IrP3O9 [P-1], p-type transport | r²SCAN+SOC (remark: The holes are so heavy that they may hop rather than move in bands, which the calculation assumes) | thermopower at 600 K for a doping level of 1e+18 cm⁻³: 769 μV/K | thermopower at 600 K for a doping level of 1e+19 cm⁻³: 570 μV/K | thermopower at 600 K for a doping level of 1e+20 cm⁻³: 371 μV/K | thermopower at 600 K for a doping level of 1e+21 cm⁻³: 168 μV/K
CaAl2Ge2O8 [P-3], negative charge carriers (e⁻) | HSE06+SOC | thermopower at 600 K for a doping level of 1e+18 cm⁻³: -478 μV/K | thermopower at 600 K for a doping level of 1e+19 cm⁻³: -283 μV/K | thermopower at 600 K for a doping level of 1e+20 cm⁻³: -113 μV/K
Cs3As5O9 [P31m], negative charge carriers (e⁻) | HSE06+SOC | thermopower at 600 K for a doping level of 1e+18 cm⁻³: -531 μV/K | thermopower at 600 K for a doping level of 1e+19 cm⁻³: -335 μV/K | thermopower at 600 K for a doping level of 1e+20 cm⁻³: -154 μV/K | thermopower at 600 K for a doping level of 1e+21 cm⁻³: -44 μV/K
BaYAgTeSe2 [Cmcm], holes | r²SCAN+SOC | thermopower at 600 K for a doping level of 1e+18 cm⁻³: 544 μV/K | thermopower at 600 K for a doping level of 1e+19 cm⁻³: 348 μV/K | thermopower at 600 K for a doping level of 1e+20 cm⁻³: 170 μV/K | thermopower at 600 K for a doping level of 1e+21 cm⁻³: 54 μV/K
Y3In3ZrSe8 [R-3m], negative charge carriers (e⁻) | r²SCAN+SOC (remark: The undoped crystal's own electrons and holes change the coefficient by 10 μV/K or more up to 10¹⁸ per cm³ at 300 K, up to 10¹⁹ at 600 K and up to 10²⁰ at 900 K, and the second set's often at heavier doping and lower temperature too. Those values, of which some even have their sign reversed, hang on the gap, and on giving electrons and holes the same relaxation time. r2SCAN usually makes a gap too narrow. HSE06 gives these bands a gap of 0.48 eV) | thermopower at 600 K for a doping level of 1e+18 cm⁻³: 92 μV/K | thermopower at 600 K for a doping level of 1e+19 cm⁻³: -149 μV/K | thermopower at 600 K for a doping level of 1e+20 cm⁻³: -198 μV/K | thermopower at 600 K for a doping level of 1e+21 cm⁻³: -80 μV/K
SbSBr [Pnma], p-type transport | HSE06+SOC | thermopower at 600 K for a doping level of 1e+18 cm⁻³: 687 μV/K | thermopower at 600 K for a doping level of 1e+19 cm⁻³: 490 μV/K | thermopower at 600 K for a doping level of 1e+20 cm⁻³: 300 μV/K | thermopower at 600 K for a doping level of 1e+21 cm⁻³: 148 μV/K
BaP3 [P21/c], p-type transport | r²SCAN+SOC | thermopower at 600 K for a doping level of 1e+18 cm⁻³: 727 μV/K | thermopower at 600 K for a doping level of 1e+19 cm⁻³: 529 μV/K | thermopower at 600 K for a doping level of 1e+20 cm⁻³: 332 μV/K | thermopower at 600 K for a doping level of 1e+21 cm⁻³: 141 μV/K
Li2P2S6 [C2/m], p-type transport | HSE06+SOC | thermopower at 600 K for a doping level of 1e+18 cm⁻³: 698 μV/K | thermopower at 600 K for a doping level of 1e+19 cm⁻³: 500 μV/K | thermopower at 600 K for a doping level of 1e+20 cm⁻³: 309 μV/K | thermopower at 600 K for a doping level of 1e+21 cm⁻³: 144 μV/K
C4H6ClCuN10 [P2/c], p-type transport | r²SCAN+SOC (remark: The undoped crystal's own electrons and holes change the coefficient by 10 μV/K or more up to 10¹⁸ per cm³ at 300 K, up to 10²⁰ at 600 K and up to 10²⁰ at 900 K, and the second set's often at heavier doping and lower temperature too. Those values hang on the gap, and on giving electrons and holes the same relaxation time. r2SCAN usually makes a gap too narrow. HSE06 gives these bands a gap of 1.34 eV; The holes are so heavy that they may hop rather than move in bands, which the calculation assumes) | thermopower at 600 K for a doping level of 1e+18 cm⁻³: 230 μV/K | thermopower at 600 K for a doping level of 1e+19 cm⁻³: 287 μV/K | thermopower at 600 K for a doping level of 1e+20 cm⁻³: 340 μV/K | thermopower at 600 K for a doping level of 1e+21 cm⁻³: 147 μV/K
Cd4BeTe5 [I-4], negative charge carriers (e⁻) | HSE06+SOC | thermopower at 600 K for a doping level of 1e+18 cm⁻³: -317 μV/K | thermopower at 600 K for a doping level of 1e+19 cm⁻³: -141 μV/K | thermopower at 600 K for a doping level of 1e+20 cm⁻³: -45 μV/K
BeAl2SiN4 [I-42m], p-type transport | HSE06+SOC | thermopower at 600 K for a doping level of 1e+18 cm⁻³: 814 μV/K | thermopower at 600 K for a doping level of 1e+19 cm⁻³: 616 μV/K | thermopower at 600 K for a doping level of 1e+20 cm⁻³: 418 μV/K | thermopower at 600 K for a doping level of 1e+21 cm⁻³: 224 μV/K
ordered CuGaSe0.5S1.5 [C2], p-type transport | r²SCAN+SOC (remark: The undoped crystal's own electrons and holes change the coefficient by 10 μV/K or more up to 10¹⁸ per cm³ at 900 K, and the second set's often at heavier doping and lower temperature too. Those values hang on the gap, and on giving electrons and holes the same relaxation time. r2SCAN usually makes a gap too narrow. HSE06 gives these bands a gap of 1.93 eV) | thermopower at 600 K for a doping level of 1e+18 cm⁻³: 653 μV/K | thermopower at 600 K for a doping level of 1e+19 cm⁻³: 457 μV/K | thermopower at 600 K for a doping level of 1e+20 cm⁻³: 273 μV/K | thermopower at 600 K for a doping level of 1e+21 cm⁻³: 134 μV/K
Bi2InS4F [C2/m], p-type transport | HSE06+SOC | thermopower at 600 K for a doping level of 1e+18 cm⁻³: 744 μV/K | thermopower at 600 K for a doping level of 1e+19 cm⁻³: 546 μV/K | thermopower at 600 K for a doping level of 1e+20 cm⁻³: 350 μV/K | thermopower at 600 K for a doping level of 1e+21 cm⁻³: 166 μV/K
ordered Ba0.5Ca0.5As [P-6m2], p-type transport | r²SCAN+SOC (remark: The undoped crystal's own electrons and holes change the coefficient by 10 μV/K or more up to 10¹⁸ per cm³ at 300 K, up to 10¹⁹ at 600 K and up to 10²⁰ at 900 K, and the second set's often at heavier doping and lower temperature too. Those values, of which some even have their sign reversed, hang on the gap, and on giving electrons and holes the same relaxation time. r2SCAN usually makes a gap too narrow. HSE06 gives these bands a gap of 0.44 eV) | thermopower at 600 K for a doping level of 1e+18 cm⁻³: -123 μV/K | thermopower at 600 K for a doping level of 1e+19 cm⁻³: 27 μV/K | thermopower at 600 K for a doping level of 1e+20 cm⁻³: 176 μV/K | thermopower at 600 K for a doping level of 1e+21 cm⁻³: 84 μV/K
In2TeS5 [P1], electrons | HSE06+SOC | thermopower at 600 K for a doping level of 1e+18 cm⁻³: -639 μV/K | thermopower at 600 K for a doping level of 1e+19 cm⁻³: -442 μV/K | thermopower at 600 K for a doping level of 1e+20 cm⁻³: -252 μV/K | thermopower at 600 K for a doping level of 1e+21 cm⁻³: -91 μV/K
NbS2Br2 [P-1], negative charge carriers (e⁻) | HSE06+SOC | thermopower at 600 K for a doping level of 1e+18 cm⁻³: -676 μV/K | thermopower at 600 K for a doping level of 1e+19 cm⁻³: -477 μV/K | thermopower at 600 K for a doping level of 1e+20 cm⁻³: -280 μV/K | thermopower at 600 K for a doping level of 1e+21 cm⁻³: -98 μV/K
bradleyite (Na3Mg(CO3)(PO4)), negative charge carriers (e⁻) | r²SCAN+SOC | thermopower at 600 K for a doping level of 1e+18 cm⁻³: -519 μV/K | thermopower at 600 K for a doping level of 1e+19 cm⁻³: -323 μV/K | thermopower at 600 K for a doping level of 1e+20 cm⁻³: -143 μV/K
ordered In0.25Al0.75N [Cm], negative charge carriers (e⁻) | HSE06+SOC | thermopower at 600 K for a doping level of 1e+18 cm⁻³: -413 μV/K | thermopower at 600 K for a doping level of 1e+19 cm⁻³: -222 μV/K | thermopower at 600 K for a doping level of 1e+20 cm⁻³: -75 μV/K
O3-NaScO2, p-type transport | r²SCAN+SOC | thermopower at 600 K for a doping level of 1e+18 cm⁻³: 808 μV/K | thermopower at 600 K for a doping level of 1e+19 cm⁻³: 610 μV/K | thermopower at 600 K for a doping level of 1e+20 cm⁻³: 413 μV/K | thermopower at 600 K for a doping level of 1e+21 cm⁻³: 224 μV/K
K3Ag3As2 [R-3m], negative charge carriers (e⁻) | r²SCAN+SOC | thermopower at 600 K for a doping level of 1e+18 cm⁻³: -501 μV/K | thermopower at 600 K for a doping level of 1e+19 cm⁻³: -308 μV/K | thermopower at 600 K for a doping level of 1e+20 cm⁻³: -159 μV/K | thermopower at 600 K for a doping level of 1e+21 cm⁻³: -73 μV/K
CaAgSeF [P4/nmm], p-type transport | HSE06+SOC | thermopower at 600 K for a doping level of 1e+18 cm⁻³: 686 μV/K | thermopower at 600 K for a doping level of 1e+19 cm⁻³: 488 μV/K | thermopower at 600 K for a doping level of 1e+20 cm⁻³: 297 μV/K | thermopower at 600 K for a doping level of 1e+21 cm⁻³: 133 μV/K
Ba2Si3O8 [P21], p-type transport | HSE06+SOC (remark: The holes are so heavy that they may hop rather than move in bands, which the calculation assumes) | thermopower at 600 K for a doping level of 1e+18 cm⁻³: 767 μV/K | thermopower at 600 K for a doping level of 1e+19 cm⁻³: 568 μV/K | thermopower at 600 K for a doping level of 1e+20 cm⁻³: 370 μV/K | thermopower at 600 K for a doping level of 1e+21 cm⁻³: 170 μV/K
NaSmTe2 [R-3m], p-type transport | DFT-HSE06 | thermopower at 600 K for a doping level of 1e+18 cm⁻³: 624 μV/K | thermopower at 600 K for a doping level of 1e+19 cm⁻³: 427 μV/K | thermopower at 600 K for a doping level of 1e+20 cm⁻³: 243 μV/K | thermopower at 600 K for a doping level of 1e+21 cm⁻³: 91 μV/K
GeAs4Se7 [P-3m1], electrons | HSE06+SOC | thermopower at 600 K for a doping level of 1e+18 cm⁻³: -407 μV/K | thermopower at 600 K for a doping level of 1e+19 cm⁻³: -224 μV/K | thermopower at 600 K for a doping level of 1e+20 cm⁻³: -110 μV/K | thermopower at 600 K for a doping level of 1e+21 cm⁻³: -101 μV/K